Computed values

Crystal & Symmetry & Case & Theory & Work function φ [eV] \\
\hline
CoFe$_2$Mn(110) surface & Pmm2, no. 25 & 7.9 Å thick layer & DFT (PBEsol) & 4.3 \\